DFT results

Task: estimate the LAK on r2SCAN geometries result for an O atom (bonded to 3 In; 2.46 Å from the defect) at interstitial H (charge -1; as a hydroxyl; nearest metals In at 2.5 Å, In at 2.5 Å, In at 2.8 Å, In at 3.0 Å and In at 3.3 Å) in non-crystalline In-Ga oxide of metal composition In:Ga = 3:1 (remark: such values missed their lab check; a learned potential made the glass; it may ionize in a larger cell; metals trap two of the electrons, and in HSE06 such forms are almost never as stable as charge +1; includes a lasting rearrangement of the glass).
Answer: NQCC C_Q for ¹⁷O 5.56 MHz

Task: estimate the HSE06 on r2SCAN geometries result for an O atom (bonded to 2 In and 2 Ga; 3.50 Å from the defect) at an O vacancy (charge +2; the missing O was bonded to 2 In and 2 Ga; nearest metals In at 1.8 Å, Ga at 2.1 Å, In at 2.2 Å, Ga at 2.6 Å and Ga at 3.4 Å) in non-crystalline In-Ga oxide of metal composition In:Ga = 2:1 (remark: such values missed their lab check; a learned potential made the glass; includes a lasting rearrangement of the glass).
Answer: NQCC C_Q for ¹⁷O -3.16 MHz

Q: What does HSE06 on r2SCAN geometries give for an O atom (bonded to 4 In and 1 Zn; 3.46 Å from the defect) at an O vacancy (charge +2; the missing O was bonded to 2 In and 1 Zn; nearest metals Zn at 2.3 Å, In at 2.5 Å, In at 2.9 Å, Zn at 3.2 Å and In at 3.2 Å) in non-crystalline In-Zn oxide of metal composition In:Zn = 5:1 (remark: such values missed their lab check; a learned potential made the glass)?
A: The NQCC C_Q for ¹⁷O is -2.14 MHz.

Q: What does HSE06 on r2SCAN geometries give for an O atom (bonded to 3 Ga and 1 Zn; 3.99 Å from the defect) at an O vacancy holding two H (charge +2; as one H on metal and a hydroxyl; the missing O was bonded to 2 Ga and 1 Zn; nearest metals Ga at 1.8 Å, Ga at 2.1 Å, Zn at 2.5 Å, Ga at 2.9 Å and Ga at 3.1 Å) in amorphous Ga-Zn oxide (Ga:Zn = 5:1) (remark: such values missed their lab check; a learned potential made the glass)?
A: The NQCC C_Q for ¹⁷O is -2.60 MHz.

Task: estimate the r²SCAN result for an O atom (bonded to 1 In and 2 Ga at 1.82 to 2.21 Å) in amorphous indium gallium zinc oxide with an atomic ratio of In:Ga:Zn = 1:4:1 (quenched structure 8, no defects) (remark: such values missed their lab check; a learned potential made the glass).
Answer: NQCC C_Q for ¹⁷O 4.92 MHz and asymmetry parameter of the nuclear quadrupole interaction 0.64

Q: What does LAK on r2SCAN geometries give for an O atom (bonded to 3 Ga; 2.86 Å from the defect) (the higher in coupling of 2 such) at interstitial H (charge +1; as a hydroxyl; nearest metals Ga at 2.5 Å, Ga at 2.5 Å, Ga at 2.8 Å, Ga at 2.9 Å and Ga at 3.2 Å) in am-Ga2O3 (remark: such values missed their lab check; a learned potential made the glass; includes a lasting rearrangement of the glass)?
A: The NQCC C_Q for ¹⁷O is 6.06 MHz.

Q: What does r²SCAN give for an O atom (bonded to 2 In and 2 Zn at 2.04 to 2.21 Å) in non-crystalline In-Zn oxide of metal composition In:Zn = 1:1 (quenched structure 7, no defects) (remark: such values missed their lab check; a learned potential made the glass)?
A: The NQCC C_Q for ¹⁷O is -3.46 MHz and the asymmetry parameter of the nuclear quadrupole interaction is 0.44.

Q: What does LAK on r2SCAN geometries give for an O atom (of a hydroxyl; neighbours Zn at 1.95 Å (which has 3 O), Zn at 2.00 Å (4 O), Zn at 2.22 Å (5 O); H at 0.976 Å; 0.98 Å from the defect) at interstitial H (charge -1; as a hydroxyl; nearest metals Zn at 2.4 Å, Ga at 2.4 Å, Zn at 2.5 Å, Zn at 2.6 Å and Ga at 2.6 Å) in amorphous indium gallium zinc oxide with an atomic ratio of In:Ga:Zn = 1:3:6 (remark: such values missed their lab check; a learned potential made the glass; metals trap two of the electrons, and in HSE06 such forms are almost never as stable as charge +1; includes a lasting rearrangement of the glass)?
A: The NQCC C_Q for ¹⁷O is -6.00 MHz and the asymmetry parameter of the nuclear quadrupole interaction is 0.24.

Q: What does LAK on r2SCAN geometries give for an O atom (bonded to 2 In and 2 Zn; 2.88 Å from the defect) at an O vacancy holding one H (charge +1; as H on metal; the missing O was bonded to 3 In and 1 Zn; nearest metals In at 2.0 Å, Zn at 2.2 Å, In at 2.2 Å, In at 2.7 Å and Zn at 3.3 Å) in non-crystalline In-Zn oxide of metal composition In:Zn = 2:1 (remark: such values missed their lab check; a learned potential made the glass)?
A: The NQCC C_Q for ¹⁷O is 3.04 MHz.

Q: What does HSE06 on r2SCAN geometries give for an O atom (bonded to 4 Zn; 3.14 Å from the defect) at an O vacancy (charge +2; the missing O was bonded to 2 In and 2 Zn; nearest metals In at 2.4 Å, In at 2.5 Å, Zn at 2.6 Å, Zn at 2.6 Å and Zn at 3.4 Å) in non-crystalline In-Zn oxide of metal composition In:Zn = 1:5 (remark: such values missed their lab check; a learned potential made the glass)?
A: The NQCC C_Q for ¹⁷O is -2.38 MHz.

Task: estimate the HSE06 on r2SCAN geometries result for an O atom (bonded to 1 In, 1 Ga and 1 Zn at 1.83 to 2.17 Å) in amorphous indium gallium zinc oxide with an atomic ratio of In:Ga:Zn = 2:1:1 (quenched structure 8, no defects) (remark: such values missed their lab check; a learned potential made the glass).
Answer: NQCC C_Q for ¹⁷O 2.38 MHz

Task: estimate the r²SCAN result for an O atom (bonded to 1 In, 1 Ga and 1 Zn at 1.82 to 2.02 Å) in amorphous In-Ga-Zn oxide (In:Ga:Zn = 1:1:2) (defect-free, quenched sample 7) (remark: such values missed their lab check; a learned potential made the glass).
Answer: NQCC C_Q for ¹⁷O 5.46 MHz and asymmetry parameter of the nuclear quadrupole interaction 0.69